First-principles data

[r2SCAN meta-GGA] Co₅HfB₂ (No. 71): field gradient Vzz (Hf) = -8.38 ×10²¹ V/m², field gradient's asymmetry (Hf) = 0.34, quadrupole coupling size (Hf) = 683 MHz, highest NQR line (Hf) = 145 MHz, field gradient Vzz (B) = 0.49 ×10²¹ V/m², field gradient's asymmetry (B) = 0.11
[r2SCAN+rVV10] AuRb₂I (No. 166): energy of formation = -0.92 eV/atom
[r2SCAN meta-GGA] Sr2CaAu2 (P4/mbm): mean interband ε2 from 800 to 2500 nm = 38
[r2SCAN meta-GGA] Ni₂La₄N (No. 12): mean Bader charge (La) = 1.12 e, mean Bader charge (Ni) = -1.35 e, mean Bader charge (N) = -1.79 e